Computed values

[hybrid DFT (HSE06)] MgGeSiO5 (space group C2/c, monoclinic): computed band gap = 5.63 eV
[hybrid DFT (HSE06)] Cs2PtH6 (space group Fm-3m, cubic): computed band gap = 4.89 eV
[hybrid DFT (HSE06)] Li4RhGeO6 (space group C2): computed band gap = 1.72 eV
[DFT (r2SCAN)] Nb2CoAl3 (space group P63/mmc): computed band gap = 0.00 eV